| formula | space group | case | functional | remark | result |
|---|---|---|---|---|---|
| VNI | - | 2D form, lattice fixed to that of TaNI | PW91 | - | electronic DOS in a window of about ±0.2 eV centered on the Fermi energy 0.954 states/eV per atom |
| Co2RuSi | Fm-3m | lattice fixed to that of Co2FeSi | GGA-PBE | - | electronic DOS in a window of about ±0.2 eV centered on the Fermi energy 1.360 states/eV per atom; Fermi-surface average of v_F 2.066 10⁵ m/s; spin polarisation of the electronic states near the Fermi level -55.93 %; highest spin magnetic moment among all atomic sites 1.215 μB |
| CsCl-type VRu | - | ε_biax = +2% in the (001) plane, all other strains zero | LDA | - | electronic DOS in a window of about ±0.2 eV centered on the Fermi energy 1.611 states/eV per atom; Fermi-surface average of v_F 2.998 10⁵ m/s; energy difference ΔE with respect to the unstrained lattice 18.92 meV atom⁻¹; mean in-plane normal stress in the tension-positive convention 11.35 GPa |
| MoN | P63/mmc | -2.4% biaxial strain in the (0001) plane, other dimensions held | LDA (VWN) | - | electronic DOS in a window of about ±0.2 eV centered on the Fermi energy 0.359 states/eV per atom |
| CuWO3 | Pm-3m | lattice fixed to that of LiWO3 | GGA-PBE | - | electronic DOS in a window of about ±0.2 eV centered on the Fermi energy 0.233 states/eV per atom |
| zinc-blende Sn0.5Ge0.5 | - | - | PBE+SOC | - | electronic DOS in a window of about ±0.2 eV centered on the Fermi energy 0.058 states/eV per atom |
| NbNiSi | F-43m | biaxially strained by -2.25% in the (111) plane | GGA-PBE | - | electronic DOS in a window of about ±0.2 eV centered on the Fermi energy 0.936 states/eV per atom; Fermi-surface average of v_F 3.075 10⁵ m/s; energy difference ΔE with respect to the unstrained lattice 13.79 meV atom⁻¹; mean in-plane normal stress in the tension-positive convention -6.347 GPa |
| Al2Ti | Immm | lattice fixed to that of Al2Cu | LDA | - | electronic DOS in a window of about ±0.2 eV centered on the Fermi energy 1.237 states/eV per atom; Fermi-surface average of v_F 2.643 10⁵ m/s |
| InBNAs | P3m1 | on the lattice of GaBNAs | r²SCAN+rVV10 | doubtful | electronic DOS in a window of about ±0.2 eV centered on the Fermi energy 0.290 states/eV per atom; Fermi-surface average of v_F 8.498 10⁵ m/s |
| Pt3Cd3Sn2 | Pm | biaxially strained by -3% in the (001) plane | GGA-PBEsol | - | electronic DOS in a window of about ±0.2 eV centered on the Fermi energy 0.348 states/eV per atom; mean in-plane normal stress in the tension-positive convention -2.990 GPa |
| AgZn2OH3 | P4/mmm | - | RPBE | - | electronic DOS in a window of about ±0.2 eV centered on the Fermi energy 0.102 states/eV per atom |
| Ni3Cu3Al2 | R-3m | - | GGA-PBE | - | electronic DOS in a window of about ±0.2 eV centered on the Fermi energy 0.508 states/eV per atom |
| SnAsGe2 | Pmm2 | - | LDA | - | electronic DOS in a window of about ±0.2 eV centered on the Fermi energy 0.380 states/eV per atom; Fermi-surface average of v_F 9.822 10⁵ m/s |
| Ag2PbGeO4 | P-3m1 | at 4 GPa | r²SCAN | - | electronic DOS in a window of about ±0.2 eV centered on the Fermi energy 0.351 states/eV per atom |
| ScTaC2 | P63/mmc | - | GGA-PBE | - | electronic DOS in a window of about ±0.2 eV centered on the Fermi energy 0.154 states/eV per atom |
| HfTiCo3GeSi3 | Pm | - | WC | - | electronic DOS in a window of about ±0.2 eV centered on the Fermi energy 0.689 states/eV per atom |
| AlGeN2 | P63/mmc | on the lattice of GaGeN2 | GGA-PBE | - | electronic DOS in a window of about ±0.2 eV centered on the Fermi energy 0.397 states/eV per atom |
| TaHf2C3 | P-3m1 | lattice fixed to that of TaNb2C3 | LDA | - | electronic DOS in a window of about ±0.2 eV centered on the Fermi energy 0.230 states/eV per atom |
| barium monosilicide | Cmcm | at 1.5 GPa | GGA-PBEsol | - | electronic DOS in a window of about ±0.2 eV centered on the Fermi energy 0.332 states/eV per atom |
| TiCoSi | P-62m | - | GGA-PBEsol | - | electronic DOS in a window of about ±0.2 eV centered on the Fermi energy 0.748 states/eV per atom |
| CoBiTe | P2/m | +1.2% uniaxial strain along [100] | GGA-PBE | - | electronic DOS in a window of about ±0.2 eV centered on the Fermi energy 0.566 states/eV per atom; energy difference ΔE with respect to the unstrained lattice 0.884 meV atom⁻¹; uniaxial stress σ (positive in tension) 0.987 GPa |
| Si2CGe | Pm | at 1.5 GPa | GGA-PBEsol | - | electronic DOS in a window of about ±0.2 eV centered on the Fermi energy 0.076 states/eV per atom |
| WSiC2 | P3m1 | - | rVV10 | - | electronic DOS in a window of about ±0.2 eV centered on the Fermi energy 0.394 states/eV per atom |
| ordered PdNiSi0.5Ge1.5 | Pm | - | GGA-PBE | - | electronic DOS in a window of about ±0.2 eV centered on the Fermi energy 0.325 states/eV per atom |